First-principles data

According to transition-state theory on PBEsol with r2SCAN+rVV10's prefactor, a single Co adatom on Cu(100) with 0.25 ML Ag substituted into the top layer (remark: not checked against measurements; the added element's arrangement is assumed; the prefactor is assumed, and may be tenfold off) has a rate per path of exchange with a surface atom (25 °C) of 200000 s⁻¹, a rate per path of exchange with a surface atom (100 °C) of 6.9e+06 s⁻¹, a rate per path of exchange with a surface atom (250 °C) of 4e+08 s⁻¹ and a rate per path of exchange with a surface atom (400 °C) of 3.8e+09 s⁻¹.
According to transition-state theory on RPBE with r2SCAN+rVV10's prefactor, a single Mg adatom on Al(100) (remark: the same calculation in r2SCAN+rVV10 missed its lab check on barriers; the prefactor is assumed, and may be tenfold off) has a rate per path of exchange with a surface atom (25 °C) of 1.1e+09 s⁻¹, a rate per path of exchange with a surface atom (100 °C) of 6.4e+09 s⁻¹, a rate per path of exchange with a surface atom (250 °C) of 4.9e+10 s⁻¹ and a rate per path of exchange with a surface atom (400 °C) of 1.5e+11 s⁻¹.